ωB97M-V//ωB97X-D3(BJ) gives the capture of a free electron by vapor-phase PH(NH2) with dissociation to PH⁻ + NH2 (remark: not checked against measurements; a structure keeps a stray imaginary mode) a thermochemical threshold at 0 K of 2.37 eV.

PBE0-D3(BJ)//ωB97X-D3(BJ) predicts that the gas-phase dissociative ionization e⁻ + HfCp2Me2 → HfCp2Me + CH3⁺ + 2 e⁻ (remark: not checked against measurements) has a thermochemical threshold at 0 K of 12.79 eV.

ωB97M-V//ωB97X-D3(BJ) predicts that the gas-phase ion-pair formation e⁻ + MoCp(allyl)(CO) → Mo(allyl)(CO)⁺ + Cp⁻ + e⁻ (remark: not checked against measurements; a ground state's spin is unsure) has a thermochemical threshold at 0 K of 9.12 eV.

B2GP-PLYP-D3(BJ)//ωB97X-D3(BJ) predicts that the OsI + I⁻ channel of DEA to gaseous OsI2 (remark: not checked against measurements; includes a large, rough spin-orbit shift) has a thermochemical threshold at 0 K of 0.16 eV.

r2SCAN-D4//ωB97X-D3(BJ) predicts that the gas-phase dissociative ionization e⁻ + InH2(iPr) → InH(iPr)⁺ + H + 2 e⁻ (remark: not checked against measurements) has a thermochemical threshold at 0 K of 8.96 eV.

PBE0-D3(BJ)//ωB97X-D3(BJ) predicts that the electron-induced dipolar dissociation of gaseous ReO3(OH) into ReO3⁺ and OH⁻ (remark: not checked against measurements) has a thermochemical threshold at 0 K of 13.58 eV.

PBE0-D3(BJ)//ωB97X-D3(BJ) predicts that the gas-phase dissociative ionization e⁻ + RhMeCl → RhMe + Cl⁺ + 2 e⁻ (remark: not checked against measurements; a ground state's spin is unsure) has a thermochemical threshold at 0 K of 16.28 eV.

r2SCAN-D4//ωB97X-D3(BJ) gives the dissociative (e,2e) reaction of gas-phase AlHCl2 leading to neutral AlHCl and the Cl⁺ ion (remark: not checked against measurements) a thermochemical threshold at 0 K of 18.00 eV.